First-principles data

SiOCH, modeled as methylated amorphous SiO2 with 2.8 Si-CH3 and 1.4 OH per nm², reaction [C4H10O3Si]H* + Ru(EtCp)2 → [C4H10O3Si]Ru(EtCp)* + EtCpH (Ru(EtCp)2 = bis(ethylcyclopentadienyl)ruthenium) at a full inhibitor layer of butyltrihydroxysilane (bound by Si(nBu)(OH)3 → SiC4H11O3* + H*; 2.8 per nm²), 1.45 nm² surface unit cell, gas-phase pressure of 10 Pa by transition-state theory on r2SCAN+rVV10 (remark: not checked against measurements; one patch of a glass that a learned potential made; the slab may have a lower form; with estimated vibrations) -> Arrhenius activation energy of the reaction from the adsorbed state (250 °C) 2.27 eV, log10 of the prefactor of the reaction from the adsorbed state in s⁻¹ (250 °C) 13.2, log10 of the rate constant of the reaction from the adsorbed state in s⁻¹ (250 °C) -8.7, log10 of the reverse rate constant in s⁻¹ (250 °C) 5.1, Arrhenius activation energy of desorption of the gaseous product (250 °C) 1.45 eV, log10 of the prefactor of desorption of the gaseous product in s⁻¹ (250 °C) 19.2